DFT results

DFT-HSE06 gives CoNi₂ (No. 15) a mean density of states in a window of roughly ±0.2 eV centred on EF of 0.301 states/eV per atom, a near-EF spin polarization of -31.64 % and a maximum spin magnetic moment on a single atom of 2.028 μB. DFT-HSE06 gives LaIrPtGa2 (Cmme) a mean density of states in a window of roughly ±0.4 eV centred on EF of 0.398 states/eV per atom.